When the etch step (*O)2SiF(OH) + HF(g) + NH3(g) → (*O)SiF2(OH) + *OH + NH3(g) (HF breaking the Si-O back bond, with NH3 as the proton's relay) on amorphous SiO2 with 4.1 OH per nm² (at a site where one Si atom starts bonded to F at 1.59, O at 1.59, O at 1.61, O at 1.63 Å, 1.45 nm² cell) is calculated with RPBE//r²SCAN+rVV10 (remark: r2SCAN+rVV10 missed its lab check on barriers; one patch of a glass that a learned potential made; one site of one small amorphous model; the reference surface relaxed to a lower form; the surface is metastable, as it has a lower form), the reverse activation barrier relative to the adsorbed products is 0.24 eV.
When the etch step *AlF2 + HF(g) → *AlF2-F + H (on 1 O), where F is shared with Al (HF splitting its H-F bond; once the site has reacted with 2 HF) on bare α-Al2O3(1-102) (1.22 nm² cell) is calculated with HSE06-D3(BJ)//r²SCAN+rVV10 (remark: not checked against measurements; a barrierless path may exist; a higher saddle may lie on the way; the saddle covers only a later part of the step; the saddle covers only part of the step), the backward activation energy Ea,b is 0.17 eV.
When a Ge-centred dangling bond with Si₂Ge back-bonds near the SiO2/Si0.5Ge0.5(001) interface with Si0.5Ge0.5 at its own relaxed lattice constant (0.9 Å into the Si0.5Ge0.5 from interface 1, total charge 0, reaction: Ge-H → H in one of that atom's back bonds) is calculated with HISS (remark: one path at one site in one model; the products have a lower arrangement; the same calculation in HSE06 missed its lab check), the energy of the transition state relative to the final state is 0.22 eV and the reaction energy is 1.59 eV.
We ran r²SCAN+rVV10 on a Ga DB backed by three N atoms near the interface of SiO2 with the polar faces of GaN (0.7 Å into the GaN from interface 1, the Ga face, (0001), of GaN against SiO2, total charge 0, reaction: Ga• + HCl → Ga-Cl + H) (remark: one path at one site in one model; the released atom ends up bonded, not free; an end point may not be fully relaxed; the climb out of an intermediate well exceeds this barrier; more than one step, with one saddle converged; not checked against measurements) and found that its energy of the transition state relative to the final state is 0.27 eV.
We ran r²SCAN+rVV10 on the etch step *GaF + *N + HF(g) + HF(g) → *GaF-F + *N-H + HF(g) (HF splitting its H-F bond over GaF and N, with a second HF as the proton's relay) on F/H-terminated GaN(10-10) (one F per surface Ga, one H per surface N) (0.99 nm² cell) (remark: not checked against measurements; a higher saddle may lie on the way; a lower path may exist; the molecule first splits at other atoms; the saddle covers only a later part of the step; the saddle covers only part of the step) and found that its Ea,rev (from an intermediate) is 1.01 eV.
When a Ga dangling bond (backed by three N) near the interface of HfO2 on GaN(0001) (0.7 Å into the GaN from interface 1, the Ga face, (0001), of GaN against HfO2, total charge 0, reaction: Ga• + NH3 → Ga-NH2 + H) is calculated with r²SCAN+rVV10 (remark: one path at one site in one model; the released atom ends up bonded, not free; the products have a lower arrangement; the end differs between HSE06 and r2SCAN; not checked against measurements), the energy of the transition state relative to the final state is 0.35 eV.
We ran RPBE//r²SCAN+rVV10 on the reaction Ta(NMe2)5 → Ta(NMe2)4* + NMe2* (dissociative adsorption) on clean platinum (111) surface (1.07 nm² cell) (remark: r2SCAN+rVV10 missed its lab check on barriers; a higher saddle may lie on the way; crowded by its periodic images; its electronic state is in doubt; the saddle covers only a later part of the step; the saddle covers only part of the step; the saddle may be that of another motion) and found that its reverse reaction barrier, largest minimum-to-saddle-point rise is 0.51 eV.
When the reaction H2S(g) → SH* + H* (dissociative adsorption) at two atoms of one trimer (bare As and bare As) on clean (111)B surface of GaAs with 2×2 reconstruction (1.66 nm² cell) is calculated with RPBE//r²SCAN+rVV10 (remark: r2SCAN+rVV10 missed its lab check on barriers; other bonds change too), the ΔE‡_rev is 0.18 eV.
We ran HSE06-D3(BJ)//r²SCAN+rVV10 on the reaction PH2C(CH3)3(g) → PH2* + C(CH3)3* (dissociative adsorption; PH2 goes to the Ge rest atom and C(CH3)3 to the Ge adatom) at an adatom and the nearest rest atom (bare Ge and bare Ge) on clean Ge(111)-(2×2) with adatoms (1.66 nm² cell) (remark: r2SCAN+rVV10 missed its lab check on barriers; other bonds change too) and found that its ΔE‡_rev is 2.08 eV.
When the reaction GaCl3(g) → GaCl2* + Cl* (dissociative adsorption; GaCl2 goes to the N rest atom and Cl to the Al adatom) at an adatom and the nearest rest atom (bare Al and bare N) on clean AlN(000-1) 2x2, Al adatom model (1.00 nm² cell) is calculated with RPBE//r²SCAN+rVV10 (remark: r2SCAN+rVV10 missed its lab check on barriers; other bonds change too), the ΔE‡_rev is 0.19 eV.
When the etch step (*Si)2(*SiCl)Si• + Cl2(g) → (*Si)2(*SiCl)SiCl + Cl(g) (the dangling bond taking Cl from Cl2) on (2×1)-reconstructed Si(100) surface with each dimer atom capped by a single Cl (1.18 nm² cell) is calculated with r²SCAN+rVV10 (remark: this method missed its lab check on barriers; a higher saddle may lie on the way; a state is metallic, and so sensitive to the k-mesh; semilocal DFT tends to lower or remove radicals' barriers; the by-product is still bonded), the Ea,rev (from adsorbed products) is 2.57 eV and the maximum energy increase from any state to any later state along the reaction path, counting desorption is 1.06 eV.
When the etch step *RuF + *F → RuF2(g) (the Ru is an adatom, and takes F from the terrace) on RuAl(110) at a terrace F density of 1.0 per nm² (1.00 nm² cell) is calculated with RPBE//r²SCAN+rVV10 (remark: not checked against measurements; its electronic state is in doubt; r2SCAN+rVV10's magnetism here may be an artefact; the product is barely a minimum), the reverse activation barrier relative to the adsorbed products is 0.04 eV.
When the etch step (*N)(*O)2Si(NH2) + HF(g) + NH3(g) → (*N)(*O)SiF(NH2) + *OH + NH3(g) (HF breaking the Si-O back bond, with NH3 as the proton's relay) on amorphous Si2N2O with 1.7 NH2, 3.4 OH and 3.4 NH per nm² (at the Si that starts bonded to O at 1.63, O at 1.64, N at 1.71 and N at 1.72 Å, whose 1.63 Å bond breaks, 1.18 nm² cell) is calculated with HSE06-D3(BJ)//r²SCAN+rVV10 (remark: r2SCAN+rVV10 missed its lab check on barriers; a higher saddle may lie on the way; its edge-sharing tetrahedra may be unusually reactive; one patch of a glass that a learned potential made; one site of one small amorphous model; the saddle covers only a later part of the step; the saddle covers only part of the step; the surface is metastable, as it has a lower form), the Ea,rev (from adsorbed products) is 0.64 eV.
We ran HISS on a silicon dangling bond back-bonded to one oxygen and two germanium atoms near the interface of HfO2/SiO2 on Si0.75Ge0.25(001) biaxially strained to match silicon (0.4 Å into the Si0.75Ge0.25 from interface 4, the lower (001) face of Si0.75Ge0.25 against SiO2, total charge 0, reaction: Si• + HF → Si-F + H) (remark: one path at one site in one model; the released atom ends up bonded, not free; an end point may not be fully relaxed; more than one step, with one saddle converged; not checked against measurements) and found that its energy of the transition state relative to the final state is 2.87 eV.
We ran r²SCAN+rVV10 on an O vacancy near the interface of Al2SiO5 on GaN(0001) (0.8 Å into the amorphous Al2SiO5 from interface 1, the Ga face, (0001), of GaN against Al2SiO5, total charge 0, reaction: the O vacancy + H2 → 2 H on its cations) (remark: one path at one site in one model; not checked against measurements) and found that its energy of the transition state relative to the final state is 1.16 eV.
When a Si dangling bond (backed by three Si, a centre of the Pb family) near the interface of SiO2 layer on Si(001) (0.9 Å into the Si from interface 1, total charge 0, reaction: Si-F + H2O → Si-OH + HF) is calculated with HSE06 (remark: one path at one site in one model; the products have a lower arrangement; not checked against measurements), the energy of the transition state relative to the final state is 0.83 eV.